Task: estimate the PBEsol + non-self-consistent spin-orbit coupling on rescaled r2SCAN geometries result for a substrate-free layer, 3.11 nm thick, parallel to the (111) plane of cubic Ir in Fm-3m (at 300 K, for charge transport in the [1-21] direction in a slab of 14 atomic planes) (remark: not checked against measurements).
Answer: ballistic conductance per unit width at E − EF = -0.2 eV 64.6 G₀/nm, ballistic conductance per unit width at E − EF = -0.1 eV 64.5 G₀/nm, ballistic conductance per unit width at E − EF = +0.1 eV 63.4 G₀/nm and ballistic conductance per unit width at E − EF = +0.2 eV 63.7 G₀/nm

Task: estimate the binary-encounter-Bethe (BEB) theory on Hartree-Fock orbitals with an ωB97M-V threshold result for gaseous SnH2Me2 (name: dihydridodimethyltin) (remark: not checked against measurements).
Answer: ionization rate constant Kiz for Maxwellian electrons at Te = 2 eV 2.6e-16 m³/s, ionization rate constant Kiz for Maxwellian electrons at Te = 3 eV 2.3e-15 m³/s, ionization rate constant Kiz for Maxwellian electrons at Te = 5 eV 1.5e-14 m³/s and ionization rate constant Kiz for Maxwellian electrons at Te = 10 eV 7.9e-14 m³/s